First-principles data

Q: What does r2SCAN meta-GGA give for tetragonal ordered Al<sub>0.5</sub>In<sub>0.5</sub>O [I4mm] (+2% [110] uniaxial strain, lateral dimensions fixed)?
A: The computed band gap E<sub>g</sub> is 2.72 eV.

Task: estimate the PBEsol+SOC result for tetragonal In<sub>2</sub>PdZr [P4/mmm].
Answer: formation energy per atom -0.48 eV atom⁻¹